DFT results

The (100) surface of thiospinel CuIr2S4 (Fd-3m) (ending in Cu over 2 S) was studied in DFT-r2SCAN, where its vacuum work function equals 4.8 eV.
Within DFT-r2SCAN, the (20-1) surface of Nb12O29 (C2/m) (ending in O (out of NbO) over Nb (out of NbO2), 2 O (out of NbO2), Nb (out of NbO) and 2 O) is found to have a surface formation energy of 0.8 J m-2.